Computed values

Q: What does ωB97M-V/SMD//B3LYP-D4 give for the second intermediate in the aqueous cleavage of the B-N bond of B(NH2)2-NHB(NH2)2 (a cluster model of boron nitride) by water (helped by H3PO4) (3 further explicit waters, etchant at 1 mol/L, associative path; at this point: adduct)?
A: The B-N Wiberg bond order (bond to the leaving group) is 0.87, the intrinsic atomic orbital charge on the central B is 0.79 e, the intrinsic atomic orbital charge on the leaving N is -0.85 e and the B-O Wiberg bond order (new bond) is 0.89.

Q: What does ωB97M-V/SMD//B3LYP-D4 give for the first intermediate in the aqueous cleavage of the B-N bond of B(NH2)2-NHB(NH2)2 (a cluster model of boron nitride) by H3PO4 (3 further explicit waters, etchant at 1 mol/L, associative path; at this point: adduct)?
A: The B-N Wiberg bond order (bond to the leaving group) is 0.87, the intrinsic atomic orbital charge on the central B is 0.78 e, the intrinsic atomic orbital charge on the leaving N is -0.84 e and the B-O Wiberg bond order (new bond) is 0.86.